Simulation summary

formula	case	functional	remark	result
clean W(110)	reaction Mo(CO)6 → Mo(CO)5* + CO* at a full inhibitor layer of (dimethylamino)dimethyl(octyl)silane (bound by SiMe2(nOct)(NMe2) → SiC11H26N* + CH3*; 1.3 per nm²), 1.48 nm² surface unit cell	rev-vdW-DF2//r2SCAN+rVV10	not checked against measurements; the inhibitors move aside, over an unknown barrier	reaction energy to the adsorbed products, relative to the separated reactants -2.93 eV
amorphous HfO₂ with 6.7 OH per 100 Å² of surface	reaction [C6H5FN]* + HfCl4 → Cl* + [C6H5FN]HfCl3 at a full inhibitor layer of FC6H4NH2 (bound by FC6H4NH2 + OH* → C6H5NF* + H2O; 3.3 per nm²), 1.19 nm² surface unit cell	rev-vdW-DF2//r2SCAN+rVV10	not checked against measurements; in the adsorbed product the ligand only bridges to the surface; one patch of a glass that a learned potential made	reaction energy to the adsorbed products, relative to the separated reactants -0.33 eV
clean Cu(111)	reaction Ru(tmm)(CO)3 → Ru(tmm)(CO)2* + CO* (Ru(tmm)(CO)3 = tricarbonyl(trimethylenemethane)ruthenium) at a full inhibitor layer of butyl(dimethylamino)dimethylsilane (bound by SiMe2(nBu)(NMe2) → SiC8H20N* + ½ H2; 1.3 per nm²), 1.48 nm² surface unit cell	rev-vdW-DF2//r2SCAN+rVV10	not checked against measurements; the inhibitors move aside, over an unknown barrier	reaction energy to the adsorbed products, relative to the separated reactants -0.49 eV
amorphous MoO₃ slab with a surface OH density of 4.1 per nm², modeling the native oxide on molybdenum	reaction O-H* + Ru(EtCp)(dmpd) → O-Ru(EtCp)* + Hdmpd (Ru(EtCp)(dmpd) = (2,4-dimethylpentadienyl)(ethylcyclopentadienyl)ruthenium), 1.46 nm² surface unit cell	rev-vdW-DF2//r2SCAN+rVV10	not checked against measurements; one patch of a glass that a learned potential made	reaction energy from the separated reactants to the separated products 0.03 eV
clean Ru(0001)	reaction C7H18NSi* + H2O → SiMe3(NEt2) + OH* at a full inhibitor layer of (diethylamino)trimethylsilane (bound by SiMe3(NEt2) → SiC7H18N* + ½ H2; 1.9 per nm²), 1.57 nm² surface unit cell	RPBE//r2SCAN+rVV10	r2SCAN+rVV10 missed its lab check on layers' densities and losses; other bonds change too	reaction energy from the separated reactants to the separated products -0.95 eV; desorption energy of the gaseous by-product -1.03 eV
bare TiN(100) surface	reaction Hf(MeCp)2Me2 → Hf(MeCp)2Me* + Me* (Hf(MeCp)2Me2 = dimethylbis(methylcyclopentadienyl)hafnium), 1.78 nm² surface unit cell	r2SCAN+rVV10	not checked against measurements	ΔE_rxn (separated reactants → adsorbed products, surface annealed) -0.90 eV
amorphous SiO₂ with 4.1 OH per 100 Å² of surface	reaction [C8H18O3P]* + Ru(tmm)(CO)3 → [C8H18O3P]Ru(tmm)(CO)2* + CO (Ru(tmm)(CO)3 = tricarbonyl(trimethylenemethane)ruthenium) at a full inhibitor layer of octylphosphonic acid (bound by OctPO3H2 + OH* → PC8H18O3* + H2O; 4.1 per nm²), less one molecule per cell,, 1.45 nm² surface unit cell	HSE06-D3(BJ)//r2SCAN+rVV10	not checked against measurements; one patch of a glass that a learned potential made; the reference layer relaxed to a lower form; the slab has a lower form	reaction energy to the adsorbed products, relative to the separated reactants 1.69 eV
H-passivated 4H-SiC(0001) with one H atom per top-layer Si	reaction Si-H* + MoCl5 → Si-Cl* + MoHCl4, 0.98 nm² surface unit cell	HSE06-D3(BJ)//r2SCAN+rVV10 with a ωB97M-V cluster correction	not checked against measurements; on the hexagonally stacked one of this polytype's two terraces	reaction energy to the adsorbed products, relative to the separated reactants -1.20 eV; reaction energy from the separated reactants to the separated products -0.66 eV; desorption energy of the gaseous by-product 0.54 eV
β-Si3N4(0001) with 6.0 OH and 6.0 NH per nm², carrying the product of O-H* + Ru(cymene)(chd) → O-Ru(cymene)(chd·H)*	reaction Ru(cymene)(chd·H)* + H2 → RuH(cymene)* + chd·H2, 1.50 nm² surface unit cell	optB88-vdW//r2SCAN+rVV10	not checked against measurements; the slab has a lower form	reaction energy to the adsorbed products, relative to the separated reactants -0.26 eV; reaction energy from the separated reactants to the separated products 0.31 eV; overall reaction energy, separated reactants to separated products (annealed surface) 0.17 eV; desorption energy of the gaseous by-product 0.57 eV
bare C54-TiSi2(001)	reaction C2H5O* + H2O → EtOH + OH* at a full inhibitor layer of ethanol (bound by EtOH → C2H5O* + H*; 5.1 per nm²), 1.57 nm² cell	RPBE//r2SCAN+rVV10	r2SCAN+rVV10 missed its lab check on layers' densities and losses; other bonds change too; the reference surface relaxed to a lower form; the slab has a lower form; the surface rearranged as it relaxed	reaction energy to the adsorbed products, relative to the separated reactants 0.29 eV; reaction energy from the separated reactants to the separated products 0.07 eV; desorption energy of the gaseous by-product -0.21 eV